DFT results

| compound | symmetry | system | method | remark | result |
|---|---|---|---|---|---|
| clean silicon (001) surface with a 2×1 reconstruction | - | reaction SiHCl3(g) → SiCl3* + H* (dissociative adsorption; SiCl3 goes to the Ge atom and H to the Si atom) at the two atoms of one dimer (bare Si and bare Ge), periodic surface cell, 2.36 nm² | r2SCAN+rVV10 | - | ZPE shift of the forward reaction barrier, from the adsorbed state -0.01 eV; change in the transition-state energy on including ZPE, versus separated reactants -0.02 eV; ZPE correction to the adsorption energy of the unreacted adsorbed state -0.01 eV; zero-point vibrational energy (ZPVE) correction to the reaction energy of the product relative to the separated reactants 0.02 eV |
| gas-phase dissociation HfF4(NCMe)⁻ → HfF3(NCMe) + F⁻ | - | NCMe: acetonitrile | ωB97M-V//ωB97X-D3(BJ) | not checked against measurements | energy change on dissociation at 0 K 3.97 eV |
| rutile TiO2 | - | (001) film at +2% biaxial strain, space group I-4, the ideal rutile cell's axes a ≤ b | PBEsol on r2SCAN+rVV10 geometries | not checked against measurements; its symmetry isn't settled | average BEC of Ti along a 5.80 e; average Ti Born charge Z* parallel to b 5.80 e; ⟨Z*_cc⟩ of Ti 7.58 e; average BEC of O along a -2.90 e; average O Born charge Z* parallel to b -2.90 e; ⟨Z*_cc⟩ of O -3.79 e |
| a free-standing (101) film of 6 cation layers cut from tetragonal (P42/nmc) HfO2 | - | indexed on a 3.6 × 3.6 × 5.2 Å cell, bare, doped with 1 Ba for Hf and 1 O vacancy per 45 Å² cell, dopants in the outermost cation layer | r2SCAN on r2SCAN+rVV10 geometries | the same calculation in r2SCAN+rVV10 missed its lab check; the doped film is only metastable; includes the doped film's leaving its phase with the dopants in the middle | segregation energy from the film's middle (negative if favorable) -2.047 eV per Ba |
| β-ZrF4(100) with one added ZrF4 unit | - | reaction Zr* + 4 F* + 2 Hacac(g) → ZrF2(acac)2(g) + 2 HF(g) at the added Zr atom (originally bonded to 6 F), 1.54 nm^2 surface supercell | RPBE//r2SCAN+rVV10 | r2SCAN+rVV10 missed its lab check on which materials etch | overall reaction energy, normalised to the number of atoms removed 0.10 eV |
| freestanding (111)-oriented HfO2 thin film 5 cation layers thick, cut from the ferroelectric orthorhombic Pca2_1 phase | - | polar along c, F⁻ addition (positive face) paired with O-to-F exchange (negative face), 1 of each per cell, in-plane area 45 Å² | r2SCAN+rVV10 | not checked against measurements; the k-mesh can miss a band edge | electron affinity of the P+ face measured from the bulk E_C 2.96 eV; electron affinity from the bulk CBM at the negative polar surface 2.30 eV |
| gaseous AlCl(OSiH3) | - | name: chloro(siloxo)aluminium | binary-encounter-Bethe (BEB) theory on Hartree-Fock orbitals with an ωB97M-V threshold | not checked against measurements | electron-impact ionisation rate coefficient for Maxwellian electrons at kT = 2 eV 3.5e-16 m³/s; electron-impact ionisation rate coefficient for Maxwellian electrons at kT = 3 eV 2.6e-15 m³/s; electron-impact ionisation rate coefficient for Maxwellian electrons at kT = 5 eV 1.6e-14 m³/s; electron-impact ionisation rate coefficient for Maxwellian electrons at kT = 10 eV 8.1e-14 m³/s |
| a single Rh adatom on one layer of pseudomorphic Cu on Rh(111) | - | - | transition-state theory on PBEsol | not checked against measurements; the added element's arrangement is assumed | rate constant k_hop(25 °C) per path, easiest direction 4.8e+10 s⁻¹; rate constant k_hop(100 °C) per path, easiest direction 1.1e+11 s⁻¹ |
| amorphous SiO2 with 4.1×10¹⁴ OH/cm² | - | reaction OH* + phenol → OPh* + H2O, 10 Pa gas pressure, 1.45 nm² cell | transition-state theory on ωB97M-V//r2SCAN+rVV10 | not checked against measurements; one patch of a glass that a learned potential made; the slab has a lower form | E_a for desorption of the gaseous product (Arrhenius, 250 °C) 0.44 eV; 250 °C desorption rate constant of the gaseous product, as log10(k/s⁻¹) 11.4 |
| wurtzite-structured AlN(0001) thin film with ruthenium (0001) top and bottom electrodes shorted together | - | 10 cation planes thick, hcp Ru strained to fit the film, abrupt single-domain model | PBEsol with a finer k-mesh on r2SCAN+rVV10 geometries | the same calculation in r2SCAN+rVV10 missed its lab check; sensitive to the k-mesh; includes any change in the interface's bonding | change in electron Schottky barrier height on polarization reversal (P away from minus toward the electrode) -0.14 eV |
| vacancy-compensated Sr-doped HfO2 (monoclinic, P21/c) with 3.12% Sr on cation sites and 1.56% vacancies on O sites | - | stress-free, Hf31SrO63 SQS supercell, one configuration | r2SCAN+rVV10 | - | density ρ 9.971 g/cc; effective frequency of the polar phonons 339 cm⁻¹ |
| amorphous InGaZnO4 with a low mass density of 5.24 g cm⁻³ | - | In atom (with a share of the trapped electrons; neighbours O at 2.12, 2.27 and 2.35 Å; nearest metal Zn at 3.06 Å; 4.08 Å from the defect) at interstitial H (charge -1; as a hydroxyl; nearest metals Ga at 2.4 Å, Zn at 2.8 Å, In at 2.9 Å, Ga at 3.0 Å and Ga at 3.2 Å) | LAK on r2SCAN geometries | such values missed their lab check, which had only other elements; a learned potential made the glass; it may ionize in a larger cell; metals trap two of the electrons, and in HSE06 such forms are almost never as stable as charge +1; includes a lasting rearrangement of the glass | C_Q (e²qQ/h) of ¹¹⁵In -314 MHz; electric field gradient asymmetry parameter 0.63 |
| zinc-blende InP | F-43m | - | r²SCAN | - | direction-independent on-site spring constant k of phosphorus 10.5 eV/Å² |
| gas-phase dissociation RhCp(CO)(OH2) → RhCp(OH2) + CO | - | - | r2SCAN-D4//ωB97X-D3(BJ) | not checked against measurements | D_0 2.48 eV |
| diamond cubic Si | #227 | Vac_Si defect, M_tot = 0 μ_B at q = +2, M_tot = 1 μ_B at q = +1 | HISS | may be wrong, to judge by measurements; this method missed its lab check | charge-state transition level (+1/+2) referenced to the VBM 0.17 eV; charge-state transition level (+1/+2) under the CBM 1.25 eV |
| gas-phase reaction IrCp(CO)2 → IrCp(CO) + CO | - | - | a collision-limit estimate on CCSD(T)//PBE0-D3(BJ) with Lindemann falloff | not checked against measurements; a ground state's spin is unsure; the products need a change of spin | log10 of the upper limit to the rate constant in s⁻¹ at 300 °C in 100 Pa of N2 -7.2 |